Computed values

According to DFT-r2SCAN, the (101) surface of FeAl (space group P4/mmm) has a specific surface energy of 1.80 J/m².
In experiments on CaCO3 (R-3c), the surface energy is 0.23 J/m² (single crystal, 298 K). According to DFT-r2SCAN, the (001) surface of CaCO3 (space group C2221) has a specific surface energy of 0.22 J/m².
At the r2SCAN+D4 level, a (001)-oriented surface of TeO$_2$ (space group P2$_1$/c) shows a specific surface energy of 0.30 J/m².
According to DFT-r2SCAN, a (310)-oriented surface of Sc$_2$Mn$_3$Si (space group C2) has a specific surface energy of 1.63 J/m².
At the DFT-r2SCAN level, a (100)-oriented surface of Fe$_9$Si (space group I4$_1$/a) shows a specific surface energy of 2.39 J/m².
According to DFT-r2SCAN, the (02-21) surface of HfTiFe3Ga (space group R3m) has a specific surface energy of 2.41 J/m².
At the DFT-r2SCAN level, a (100)-oriented surface of Sc$_3$RhC$_4$ (space group Immm) shows a specific surface energy of 2.19 J/m².
According to DFT-r2SCAN, a (10-1)-oriented surface of Mn$_{11}$W$_3$N$_{14}$ (space group C2) has a specific surface energy of 1.80 J/m².